Simulation summary

intermetallic Nb3Ir (Pm-3n), Sb-for-Nb substitution (Sb(Nb)), 1 in every 24 substituted by HSE06 -> density of states N(E) averaged over approximately E_F ± 0.4 eV 0.479 states/eV per atom
Y2RuNi3Si4 (P-4m2), Ag substituting for Ni (4-fold site), 1 in 12 by r²SCAN -> substitution energy 1.47 eV
intermetallic Mg4IrNiIn2 (P-6m2) by r²SCAN -> heat of formation -0.26 eV per atom
barium zinc germanide Ba3Zn4Ge2 (C2/m) by PBEsol -> bulk modulus B_0 42 GPa
BiSb2Te4 (R-3m), ultrathin sheet, 1L by r2SCAN+D3(BJ) (remark: doubtful: differences from other cells or methods may come from unequal k-meshes, smearings or other settings) -> cleavage energy E_cl 0.39 J m⁻²
SrNi2ZnF8 (Cmmm), (100) surface, 10.2 Å film by PET-OMat-S (machine-learned potential) -> specific surface energy 0.58 J m⁻²
intermetallic Pd2Al, slab model of the (001) surface, ca. 15 Å thick, outermost palladium exchanged for silver by PBEsol+DMFT -> calculated VBM–CBM gap 0.00 eV
LiZrCu3Au (R3m) by r²SCAN -> density of states N(E) averaged over approximately E_F ± 0.4 eV 0.522 states/eV per atom
HfZrTi2S8, sheet by TM -> VBM depth below vacuum 6.22 eV
ZrTaC2 (P4/nmm), (100) surface, 4.8 Å film by r²SCAN -> electron work function 3.60 eV
ordered RbLiZn0.5Cd0.5Se2 (C222) by vdW-DF-C09 -> m_e* 0.18 m0
V9Mo2 (C2/m), Zr substituting for V (site 3 of 5), 3.7% Zr by PBEsol -> density of states N(E) averaged over approximately E_F ± 0.4 eV 1.327 states/eV per atom
NpAs (Fm-3m), (001) surface, 8.6 Å film by LDA -> density of states N(E) averaged over approximately E_F ± 0.2 eV 4.633 states/eV per atom, spin polarisation in the vicinity of the Fermi level 92.61 %, maximum local spin moment 3.630 μB
Ag4SiSe4 (Cm) by MACE-MPA-0 (machine-learned potential) -> modulus of rigidity (Hill average) 11.44 GPa, VRH-averaged elastic modulus E 31.14 GPa, Poisson's ratio from the Hill-averaged bulk and shear moduli 0.361, longitudinal acoustic velocity (polycrystalline average) 2.933 km/s, polycrystalline shear wave velocity 1.367 km/s, elastic-constant Debye temperature T_D 160.3 K
magnesium mercury telluride MgHg2Te3 (P3m1), Bi-for-Te substitution (Bi(Te)) (site 3 of 6), 1 in every 18 substituted by HSE06 (remark: doubtful) -> cell spin magnetic moment 0.000 μB, maximum local spin moment 0.000 μB
BaCaGeS4 (P21/m), N-for-S substitution (N(S)) (site 1 of 3), 1 in every 16 substituted by TASK -> cell spin magnetic moment 1 μB, maximum local spin moment 0.631 μB